First-principles data

When Ti3Ge (space group Pm-3m) is calculated with HISS, the bulk modulus K is 141 GPa.

When AlGaNi₂ (space group Fm-3m) is calculated with WC, the V/N is 11.9 Å3/atom.

We ran r2SCAN+D3(BJ) on AgNaF₂ (space group P2₁/m) (uniaxial strain ε = +2% along [100]) (remark: without LO-TO splitting) and found that its highest Γ-point phonon frequency is 322 cm-1.

We ran r2SCAN on WNbSiC₃ (space group P3m1) ((10-10) biaxial strain, ε∥ = +1.6%, ε⊥ = 0) (remark: without LO-TO splitting) and found that its highest Γ-point phonon frequency is 708 cm-1.